DFT results

According to DFT (r2SCAN), tantalum incorporated on the titanium sublattice in intermetallic Ti$_2$W [P-3m1, trigonal] (1 in 36) has an energy of substitution of -0.12 eV.

According to AM05, the (110) intermetallic Ti$_3$Ni$_2$ surface [P4/mmm, tetragonal] (4.2 Å film) has an electronic DOS in a window of about ±0.2 eV centered on the Fermi energy of 1.263 states/eV per atom.

According to mBEEF, the (100) MgGa$_2$GeN$_4$ surface [I-42m, tetragonal] (11.4 Å film) has an E$_{vac}$ − E$_{VBM}$ of 6.21 eV.

At the DFT (r2SCAN) level, a neutral gallium antisite on the lanthanum site in lanthanum yttrium gallium nitride (La$_2$YGaN) [P4/mmm, tetragonal] (30-atom cell) (remark: doubtful: the cell's symmetry or starting geometry may have kept it from a lower structure) shows an average outward relaxation of the first-neighbor shell around the defect of 0.081 Å and a maximum host-atom displacement Δr$_{max}$ of 0.290 Å.